Calculated properties

crystal & symmetry & case & theory & remark & result \\
\hline
chromium selenide bromide & No. 12 & spins up-up-down & r²SCAN+rVV10 & - & net magnetic moment μ 0.33 Bohr magnetons per atom \\
K$_4$ThO$_4$ & No. 12 & - & HSE03 & - & computed energy band gap 2.30 eV \\
CoIn$_2$ & No. 225 & - & HSE06 hybrid DFT & - & ν$_H$ 0.296; longitudinal acoustic velocity (polycrystalline average) 4.334 km/s; v$_t$ (polycrystal) 2.335 km/s; elastic Debye temperature θ$_D$ 289.6 K \\
Pd$_2$In$_3$ & No. 164 & +1.2% biaxial strain in the (0001) plane & DFT (PBEsol) & - & optical reflectance for 589 nm light 58.90 %; RI at 589 nm 2.890; extinction coefficient at 589 nm 3.604; RI at 193 nm 1.248; extinction coefficient at 193 nm 1.906 \\
Zr2MnIr2CuAl2 & Fmm2 & - & DFT (PBEsol) & - & formation energy from the elements -0.60 eV atom⁻¹ \\
ReRh5Ni2 & I4/mmm & - & r2SCAN meta-GGA & - & computed energy band gap 0.00 eV \\
WNb$_3$S$_7$Te & No. 6 & - & SOGGA & - & DOS near E$_F$ (about ±0.4 eV) 0.603 states/eV per atom \\
Ce$_2$PdIn$_8$ & No. 123 & -1.5% uniaxial strain along [100] & DFT (PBEsol) & - & volume 23.5 Å3/atom \\
KCaClBr$_2$ & No. 63 & - & HSE06 hybrid DFT & - & computed minimum direct energy gap 6.046 eV \\
Ca$_2$Rh$_3$Pt & No. 166 & at 2.5 GPa & HSE06 hybrid DFT & - & DOS near E$_F$ (about ±0.2 eV) 0.372 states/eV per atom \\
CAuClSe & No. 63 & -1.5% biaxial strain in the (010) plane, other dimensions held & r²SCAN+rVV10 & - & orientationally averaged effective hole mass (harmonic average) 1.173 m_e \\
Hf$_4$SnS$_9$Se & No. 156 & at 6 GPa & TASK & - & orientationally averaged effective hole mass (harmonic average) 0.360 m_e \\
Ca3Mn2FeO9 & P3m1 & on the lattice of Sr3Mn2FeO9 & PBEsol+DMFT & - & computed energy band gap 0.00 eV \\
SrCrO2 & P4/mmm & - & DFT (PBEsol) & not the ground state & net magnetic moment μ 0.73 Bohr magnetons per atom \\
Ba$_2$HfOS$_3$ & No. 71 & -1% biaxial strain in the (001) plane & HSE06 hybrid DFT & - & longest O–X distance (X = first-shell neighbor) 2.037 Å; lattice strain perpendicular to the (001) planes 0.462 % \\
Cu1 Ta1 Te2 & P2_1/m, no. 11 & - & PET-OMat-S (machine-learned potential) & - & bulk modulus 70 GPa \\
SrPdCuAsSb & No. 129 & - & optB88-vdW & - & volume 21.5 Å3/atom \\
InFeIr$_2$ & No. 225 & - & DFT (PBEsol) & without LO-TO splitting & highest phonon wavenumber at q = 0 (without LO–TO splitting) 208 1/cm \\
NiLi$_6$ & No. 166 & - & r2SCAN meta-GGA & - & volume 16.0 Å3/atom \\
In4HgS3 & P2/c & - & PET-MAD-S 1.6 (machine-learned potential) & - & formation energy from the elements -0.44 eV atom⁻¹ \\
KAg3HfTe4 & P-43m & - & DFT (PBEsol) & - & electron effective mass m* 0.34 m_e \\
Na$_2$SiS$_3$ & No. 12 & - & DFT (PBEsol) & without LO-TO splitting & highest phonon wavenumber at q = 0 (without LO–TO splitting) 578 1/cm \\
LuAl2 & P6/mmm & - & DFT (PBEsol) & - & DOS near E$_F$ (about ±0.2 eV) 0.357 states/eV per atom; Fermi velocity averaged over the Fermi surface 6.309 10⁵ m/s \\
EuNiSn$_3$ & No. 107 & -1.6% biaxial strain in the (001) plane & DFT (PBEsol) & - & DOS near E$_F$ (about ±0.2 eV) 0.503 states/eV per atom; spin polarization ratio near the Fermi energy 38.39 %; maximum spin magnetic moment on a single atom 6.564 μB; strain energy E$_s$ 4.696 meV/atom; half-trace of the in-plane stress tensor (compression negative) -2.005 GPa \\